Q: What does r2SCAN+rVV10 give for an adsorbed sulfur atom on freestanding single-layer MoS2 (2H phase) under a biaxial tensile strain of 4% (remark: not checked against measurements)?
A: The charge-neutral formation energy, α-S reference is 0.98 eV, the formation energy at q = 0 under molybdenum-rich conditions is 2.29 eV and the formation energy at q = 0 under sulfur-rich conditions is 0.98 eV.